DFT results

PBE+D3(BJ) predicts that AlB5P6 (Amm2) has a crystal density of 2.261 g/cc, a mean distance to the closest neighbouring atom of 1.883 angstrom, an a of 6.830 angstrom, a unit cell dimension b of 3.281 angstrom, a c-axis lattice parameter of 17.50 angstrom and an average distance from the P site to its first coordination shell of 1.880 angstrom.
PBEsol gives neodymium oxide fluoride (NdOF) (R-3m) (on the lattice of GdOF) a max. atomic spin moment m_s of 2.826 Bohr magnetons.
PBEsol predicts that FeCo2NiB4 (Pm) has a V/N of 8 Å3/atom.
PET-OMAD-S (machine-learned potential) predicts that Cd3NSb (Pmmm) has a Voigt–Reuss–Hill shear modulus of 19.26 GPa, an isotropic Young's modulus in the Voigt–Reuss–Hill (VRH) scheme of 52.38 GPa and a maximum phonon frequency at Γ (simulation cell) of 396.0 cm^-1.
LDA predicts that Cd3ZnS4 (P-43m) (at 4.5 GPa) has a lowest optical-branch frequency at the BZ center (negative for an imaginary mode) of 42.97 cm^-1 and an ε_∞ (isotropic average) of 6.435.
PBEsol gives Al4N3P (P-43m) a V/N of 13 Å3/atom.
GFN1-xTB (tight binding) gives GeSi3C4 (P3m1) a theoretical bandgap of 2.6 eV.
PET-OMAD-S (machine-learned potential) gives TiSi5N8 (F-43m) a V/N of 9 Å3/atom.
SevenNet-0 (machine-learned potential) gives SrPbTi2O6 (I-42m) (+2.25% biaxial strain in the (110) plane) a total energy per atom referenced to zero strain of -2.951 meV atom⁻¹ and a mean in-plane stress σ_∥ (positive = tensile) of 2.082 GPa.
PET-OMAD-S (machine-learned potential) gives TaNbC2 (P-6m2) a lowest optical-branch frequency at the BZ center (negative for an imaginary mode) of 173.5 cm^-1.
PBE predicts that Mg3Zn3W2N8 (Pm) has an electron effective mass m* of 0.98 m₀.
LDA predicts that Ti2Mo2CN (I-4m2) has a V/N of 12 Å3/atom.